Computed values

According to r2SCAN meta-GGA, MgGa2Te4 [I422] (at 6 GPa) has a change in volume of -12.88 %.

At the r2SCAN meta-GGA level, lanthanum tantalate [I41/a, tetragonal] (at 20 GPa) shows a change in volume of -12.76 %.

At the HSE06 hybrid DFT level, CdH12TeO9 [R3, rhombohedral] (at 1.5 GPa) shows a change in volume of -4.962 %.

According to HSE06+D3, Hf4ZrS6Se4 [P3m1, trigonal] (at 2 GPa) has a change in volume of -6.732 %.

At the r2SCAN meta-GGA level, CrSi2-type WAl2 (at 6 GPa) shows a change in volume of -3.241 %.

According to HSE06+D3, Ga7AlTe3Se5 [P3m1, trigonal] (at 8 GPa) has a change in volume of -16.65 %.

According to HSE06+D3, C2H4FNS [P-1] (at 3 GPa) has a change in volume of -16.88 %.

At the r2SCAN+D3(BJ) level, ZnS2C2Se6F6 [R-3, rhombohedral] (at 6 GPa) shows a change in volume of -18.02 %.

According to r2SCAN meta-GGA, AgCu7 [P-6m2, hexagonal] (at 12 GPa) has a change in volume of -7.594 %.

According to r2SCAN meta-GGA, NbMoW2Ru4Co8 [I4mm, tetragonal] (at 2.5 GPa) has a change in volume of -0.837 %.

At the HSE06+D3 level, C4H8N2O4 [C2/m] (at 2 GPa) shows a change in volume of -7.080 %.

At the r2SCAN+D3(BJ) level, C3H20Cl2N2O5Pt [P-1] (at 1 GPa) (remark: doubtful: two programs disagree under rVV10) shows a change in volume of -5.456 %.